Calculated properties

When the elementary step *H2 → 2 *H on Ir(211) in the presence of 2.2 adsorbed EtCp per nm² (1.82 nm² surface supercell) is calculated with r²SCAN+rVV10//rev-vdW-DF2 (remark: not checked against measurements), the reaction energy E_rxn, non-interacting separate adsorbates is -1.43 eV.
When the reaction intermediate for Ge–Si bond cleavage by F⁻ in GeH2F-SiH3 (SiGe cluster model) in aqueous solution (3 further explicit waters, etchant at 1 mol/L, direct path with no adduct; at this point: with the bond broken and a new group on the center) is calculated with ωB97M-V/SMD//B3LYP-D4, the central Ge atomic charge (IAO) is 1.26 e, the IAO-derived partial atomic charge on the Si being displaced is -0.27 e and the bond order (Wiberg) of the new Ge–O linkage is 0.36.
When the removal of one surface atom as GeF4(g) on Ge(100)-(2×1) passivated with one H per dimer atom, in which 4.7 H/nm² have been swapped for F (surface unit cell of 1.28 nm²) is calculated with RPBE//r²SCAN+rVV10 (remark: not checked against measurements; an upper bound), the ΔE_rem (minimum over sites found, any ligands supplied by the surface) is 2.49 eV.
When an In atom (bonded to 6 O; 2.67 Å from the defect) at interstitial H (charge +1; as a hydroxyl; nearest metals Ga at 2.3 Å, Ga at 2.6 Å, In at 2.7 Å, Zn at 3.0 Å and Ga at 3.2 Å) in amorphous indium gallium zinc oxide with an atomic ratio of In:Ga:Zn = 1:4:1 is calculated with r2SCAN meta-GGA (remark: not checked against measurements; a learned potential made the glass; without the cell's charged background, about 0.2 eV higher per unit of positive charge; with the core hole its sign may differ), the initial-state contribution to the In 1s binding energy shift from the average over In atoms in the defect-free film is 0.11 eV and the initial-state ΔBE(In 1s) vs. the same atom without the defect is 0.31 eV.